Calculated properties

With r2SCAN, we obtain for monoclinic ordered Y3GeTe0.5S1.5 (space group No. 12) a nearest-neighbour Y–S distance of 2.75 Å, a nearest-neighbour Y–Ge distance of 2.82 Å and a nearest-neighbour Y–Te distance of 3.03 Å.